SnZnO2 in P21/m; LDA; lowest optical phonon at the zone centre (negative if imaginary): 69.09 cm⁻¹
monoclinic Al2 As5 Ga2 In3 N2 in Cm, no. 8; PET-OMat-S (machine-learned potential); lowest optical phonon at the zone centre (negative if imaginary): 54.87 cm⁻¹